Calculated properties

According to LC-ωPBE-D3(BJ)/SMD//B3LYP-D4, the aqueous cleavage of the Si-H bond of Si(SiH3)3-H (a cluster model of silicon) by F⁻ (no further explicit waters, etchant at 1 mol/L, associative path) (remark: this method missed its lab check; rough, as its top isn't a saddle; with so few waters the barrier may be far off) has an overall free-energy barrier ΔG‡ (25 °C, largest climb from the reactants or any earlier minimum) of 94.2 kJ mol⁻¹ and a log10(k$_{Eyring}$/s⁻¹) per bond at 25 °C with 1 mol/L etchant of -3.7.
According to LC-ωPBE-D3(BJ)/SMD//B3LYP-D4, the aqueous cleavage of the Si-O bond of Si(OH)F2-OH by HF2⁻ with NH4⁺ (3 more waters included explicitly, 1 mol dm⁻³ etchant with its components already associated, proceeds associatively) (remark: this method missed its lab check) has an overall free-energy barrier ΔG‡ (25 °C, largest climb from the reactants or any earlier minimum) of 41.2 kJ mol⁻¹ and a common logarithm of the transition-state theory (TST) rate per bond per second with 1 molar pre-associated etchant at 25 °C of 5.6.
According to PBE0-D3(BJ)/SMD//B3LYP-D4, the aqueous cleavage of the Si-Si bond of Si(OH)3-SiH2PH2 (a cluster model of phosphorus-doped silicon) by F⁻ (associative attack at 1 molar etchant, with 3 more water molecules included explicitly) (remark: this method missed its lab check) has an overall free-energy barrier ΔG‡ (25 °C, largest climb from the reactants or any earlier minimum) of 49.0 kJ mol⁻¹ and a log10(k$_{Eyring}$/s⁻¹) per bond at 25 °C with 1 mol/L etchant of 4.2.
At the LC-ωPBE-D3(BJ)/SMD//B3LYP-D4 level, the aqueous cleavage of the Si-N bond of Si(OH)3-NHSiH3 (a cluster model of silicon nitride) by HF (2 further explicit waters, etchant at 1 mol/L, associative path) (remark: this method missed its lab check; ωB97M-V's Si-N barriers are far below those from measured etch rates) shows an overall free-energy barrier ΔG‡ (25 °C, largest climb from the reactants or any earlier minimum) of 58.7 kJ mol⁻¹ and a log10(k$_{Eyring}$/s⁻¹) per bond at 25 °C with 1 mol/L etchant of 2.5.
According to r2SCAN-D4/SMD//B3LYP-D4, HF$_2$⁻-mediated Si–N bond breaking in the Si(OH)$_3$-NH$_2$ cluster model of silicon nitride in water (1 extra explicit H2O, etchant concentration 1 mol/L, stepwise via adduct) (remark: this method missed its lab check; with so few waters the barrier may be far off; ωB97M-V's Si-N barriers are far below those from measured etch rates) has an overall free-energy barrier ΔG‡ (25 °C, largest climb from the reactants or any earlier minimum) of 44.5 kJ mol⁻¹ and a log10(k$_{Eyring}$/s⁻¹) per bond at 25 °C with 1 mol/L etchant of 5.0.
At the ωB97M-V/C-PCM//B3LYP-D4 level, the SiF3-NHSi(OH)3 + H2O reaction in aqueous solution (Si–N cleavage, silicon nitride cluster model) (in neat water with 3 additional explicit waters, associative route) (remark: this method missed its lab check; ωB97M-V's Si-N barriers are far below those from measured etch rates) shows an overall free-energy barrier ΔG‡ (25 °C, largest climb from the reactants or any earlier minimum) of 25.9 kJ mol⁻¹ and a per-bond log10 TST rate (rate in s⁻¹) in water alone at T = 25 °C of 8.3.
At the ωB97M-V/C-PCM//B3LYP-D4 level, H$_3$PO$_4$-induced splitting of Si(OH)$_3$-OSiH$_3$ (SiO$_2$ model cluster) at its Si–O bond under aqueous conditions (associative attack at 1 molar etchant, with 6 more water molecules included explicitly) (remark: this method missed its lab check) shows an overall free-energy barrier ΔG‡ (25 °C, largest climb from the reactants or any earlier minimum) of 72.8 kJ mol⁻¹ and a log10(k$_{Eyring}$/s⁻¹) per bond at 25 °C with 1 mol/L etchant of 0.0.
At the PBE0-D3(BJ)/SMD//B3LYP-D4 level, the aqueous cleavage of the Si-O bond of SiF-O at a bridgehead of the cage Si(OSiH2O)3SiH (a cluster model of SiO2) by HF with H3O⁺ (3 more waters included explicitly, 1 mol dm⁻³ etchant with its components already associated, proceeds associatively) (remark: this method missed its lab check) shows an overall free-energy barrier ΔG‡ (25 °C, largest climb from the reactants or any earlier minimum) of 73.2 kJ mol⁻¹ and a common logarithm of the transition-state theory (TST) rate per bond per second with 1 molar pre-associated etchant at 25 °C of 0.0.